With DFT-PBEsol, we obtain for a neutral carbon vacancy (Vac$_\text{C}$) in Nb$_{2}$V$_{2}$CN$_{3}$ in P3m1 (pure-element reservoirs, 32-atom supercell) a formation energy of 0.97 eV.

With DFT-r2SCAN, we obtain for neutral antisite hafnium on the titanium sublattice (Hf$_\text{Ti}$) in a sheet of HfTi$_{2}$Te$_{6}$ (pure-element reservoirs, 36-atom supercell) a formation energy of -0.45 eV.

With DFT (LDA), we obtain for a neutral nickel vacancy (V$_\text{Ni}$) in LaNi$_{2}$Al$_{3}$ in P6/mmm (pure-element reservoirs, 54-atom supercell) (remark: doubtful: it includes the strain energy of another functional's geometry) a formation energy of 1.29 eV.

Calculations on a neutral hafnium vacancy (V$_\text{Hf}$) in HfPt$_{6}$Cu in P4/mmm (pure-element reservoirs, 32-atom supercell) with DFT-r2SCAN yield a formation energy of 5.53 eV.

Calculations on a neutral palladium vacancy (V$_\text{Pd}$) (site 3 of 4) in Mn$_{2}$Pd$_{9}$Al in P4/mmm (pure-element reservoirs, 48-atom supercell) with DFT-r2SCAN yield a formation energy of 1.58 eV.

Calculations on a neutral Sb vacancy (next to 2 Sn and 2 Zn) in ZnGaSnSb3 in Imm2 (30-atom cell, from the pure elements) with AM05 (remark: doubtful: it includes the strain energy of another functional's geometry) yield a formation energy of 1.07 eV.

With DFT-r2SCAN, we obtain for a neutral yttrium vacancy (Vac$_\text{Y}$) in YVOSe$_{2}$ in C2/m (pure-element reservoirs, 30-atom supercell) a formation energy of 6.60 eV.

Calculations on a neutral silicon vacancy (V$_\text{Si}$) (site 3 of 3) in ordered Sn$_{0.4}$Si$_{0.6}$ in I$\bar{4}$m2 (silicon-rich, 30 atoms/cell) with r2SCAN+SOC (remark: doubtful: it includes the strain energy of another functional's geometry) yield a formation energy of 1.88 eV.

With GAM, we obtain for a neutral Ca-on-In antisite in Ca2InBi5 in I4/mmm (32-atom cell, from the pure elements) (remark: doubtful: it includes the strain energy of another functional's geometry) a formation energy of -0.39 eV.

With WC, we obtain for neutral antisite titanium on the zirconium sublattice (Ti$_\text{Zr}$) in ordered Zr$_{0.5}$Ti$_{0.5}$NbN$_{2}$ in P3m1 (pure-element reservoirs, 32-atom supercell) (remark: doubtful: it includes the strain energy of another functional's geometry) a formation energy of 0.07 eV.

Calculations on a neutral zinc vacancy (V$_\text{Zn}$) (site 1 of 3) in Hg$_{2}$Zn$_{5}$Te$_{7}$ in I$\bar{4}$m2 (pure-element reservoirs, 28-atom supercell) with DFT-r2SCAN yield a formation energy of 2.51 eV.

With rVV10, we obtain for a neutral interstitial oxygen atom (O$_\text{i}$) in ZrSSe in P6$_{3}$mc (pure-element reservoirs, 24-atom supercell) a formation energy of -1.53 eV.

Calculations on neutral antisite sulfur on the selenium sublattice (S$_\text{Se}$) (site 2 of 2) in ordered CdS$_{0.25}$Se$_{0.75}$ in Pmm2 (pure-element reservoirs, 32-atom supercell) with DFT-r2SCAN yield a formation energy of -0.09 eV.

Calculations on a neutral selenium vacancy (V$_\text{Se}$) (site 4 of 5) in Zr$_{2}$TaSe$_{5}$Te in P1 (pure-element reservoirs, 36-atom supercell) with MACE-MPA-0 (machine-learned potential) (remark: doubtful: it includes the strain energy of another functional's geometry) yield a formation energy of 2.44 eV.

With SevenNet-l3i5 (machine-learned potential), we obtain for neutral antisite magnesium on the lanthanum sublattice (Mg$_\text{La}$) (12-fold site) in MgLa$_{3}$Ag$_{4}$ in P4/mmm (pure-element reservoirs, 32-atom supercell) (remark: doubtful: the cell's symmetry or starting geometry may have kept it from a lower structure) a formation energy of 0.09 eV.

Calculations on a neutral tungsten vacancy (V$_\text{W}$) in ordered TaW$_{0.5}$Mo$_{0.5}$ in F$\bar{4}$3m (pure-element reservoirs, 32-atom supercell) with rSCAN (remark: doubtful: it includes the strain energy of another functional's geometry) yield a formation energy of 4.27 eV.

With optB88-vdW, we obtain for a neutral interstitial hydrogen atom (H$_\text{i}$) in ordered PtS$_{0.5}$Se$_{1.5}$ in P3m1 (pure-element reservoirs, 24-atom supercell) (remark: doubtful: it includes the strain energy of another functional's geometry) a formation energy of 0.85 eV.

Calculations on neutral antisite cerium on the rhodium sublattice (Ce$_\text{Rh}$) (next to 3 Ce and 6 Pb) in CeRhPb in P$\bar{6}$2m (pure-element reservoirs, 27-atom supercell) with DFT-PBEsol yield a formation energy of 2.32 eV.

Calculations on a neutral interstitial copper atom (Cu$_\text{i}$) in ordered TaWS$_{0.5}$Se$_{3.5}$ in Pm (pure-element reservoirs, 24-atom supercell) with BEEF-vdW (remark: doubtful: it includes the strain energy of another functional's geometry) yield a formation energy of 0.19 eV.

With r2SCAN+D3(BJ), we obtain for neutral interstitial iodine (I$_\text{i}$) in BeCu$_{2}$I$_{4}$ in I$\bar{4}$2m (pure-element reservoirs, 35-atom supercell) (remark: doubtful: it includes the strain energy of another functional's geometry) a formation energy of 1.83 eV.

Calculations on neutral antisite zirconium on the lead sublattice (Zr$_\text{Pb}$) in Zr$_{2}$PbO$_{2}$ in I4/mmm (pure-element reservoirs, 25-atom supercell) with PET-OMAD-S (machine-learned potential) yield a formation energy of 1.86 eV.

With r2SCAN+rVV10+SOC, we obtain for neutral F at an interstitial site in SnTiHfS₆ in Cm, no. 8 (relative to the pure elements, supercell of 27 atoms) a formation energy of -1.93 eV.

With DFT-HSE06, we obtain for a neutral silicon vacancy (V$_\text{Si}$) (site 2 of 7) in GeSi$_{5}$ in C222 (silicon-rich, 48 atoms/cell) (remark: doubtful: it includes the strain energy of another functional's geometry) a formation energy of 4.29 eV.

Calculations on a neutral aluminum vacancy (V$_\text{Al}$) in PtAlO$_{4}$ in I4$_{1}$md (pure-element reservoirs, 24-atom supercell) with DFT-HSE06 (remark: doubtful: it includes the strain energy of another functional's geometry) yield a formation energy of 13.80 eV.

With DFT-HSE06, we obtain for neutral antisite copper on the yttrium sublattice (Cu$_\text{Y}$) in Y$_{2}$Ni$_{3}$Cu in P6$_{3}$/mmc (pure-element reservoirs, 36-atom supercell) (remark: doubtful: it includes the strain energy of another functional's geometry) a formation energy of -0.04 eV.

With PET-OMat-S (machine-learned potential), we obtain for neutral antisite zinc on the scandium sublattice (Zn$_\text{Sc}$) in LaScZn$_{4}$ in F$\bar{4}$3m (pure-element reservoirs, 24-atom supercell) a formation energy of 0.66 eV.

Calculations on a neutral interstitial xenon atom (Xe$_\text{i}$) in Zr$_{2}$S$_{3}$ in P$\bar{3}$1c (sulfur-rich, 40 atoms/cell) with revTPSS (remark: doubtful: it includes the strain energy of another functional's geometry) yield a formation energy of 5.40 eV.

With MS1, we obtain for a neutral Mg vacancy (next to 4 Pd) in Mg4Pd2Sn5 in P2/m (33-atom cell, from the pure elements) (remark: doubtful: it includes the strain energy of another functional's geometry) a formation energy of 1.70 eV.

Calculations on neutral interstitial copper (Cu$_\text{i}$) in CuMnTe$_{2}$ in P$\bar{4}$m2 (pure-element reservoirs, 32-atom supercell) with rev-vdW-DF2 (remark: doubtful: it includes the strain energy of another functional's geometry) yield a formation energy of -0.04 eV.

With AM05, we obtain for a neutral interstitial krypton atom (Kr$_\text{i}$) in orthorhombic CsPbCl$_{3}$ in Pnma (pure-element reservoirs, 40-atom supercell) (remark: doubtful: it includes the strain energy of another functional's geometry) a formation energy of 0.95 eV.

Calculations on a neutral In-on-La antisite in La2Pt3Zn4In in P-4m2 (30-atom cell, from the pure elements) with DFT-r2SCAN yield a formation energy of 2.44 eV.

With DFT-HSE06, we obtain for a neutral interstitial hydrogen atom (H$_\text{i}$) in La$_{2}$Rh$_{3}$AuGa$_{4}$ in P$\bar{4}$m2 (pure-element reservoirs, 30-atom supercell) (remark: doubtful: it includes the strain energy of another functional's geometry) a formation energy of -0.16 eV.